Task: estimate the HSE06 result for PbNb(BF4)F6 in P1.
Answer: calculated energy band gap 6.28 eV

Task: estimate the r2SCAN result for eta-AuSn4 in Ccce.
Answer: calculated energy band gap 0.00 eV

Task: estimate the r2SCAN+D4 result for WO2(TeO3) in C2.
Answer: calculated energy band gap 3.47 eV

Task: estimate the r2SCAN result for Zr3Tl in Pm-3m.
Answer: calculated energy band gap 0.00 eV
In experiments on Zr3Tl (A15, Pm-3n), the band gap is 0 eV (a metal, no gap).

Task: estimate the HSE06 result for Ra2CmNbO6 in Fm-3m.
Answer: calculated energy band gap 3.54 eV

Q: What does HSE06 give for SrCuTeF in P4/nmm?
A: The calculated energy band gap is 2.60 eV.

Task: estimate the r2SCAN result for Ba3Si4B4O17 in P1.
Answer: calculated energy band gap 6.11 eV

Task: estimate the HSEsol result for CsPb2InSe6 in P1.
Answer: calculated energy band gap 1.38 eV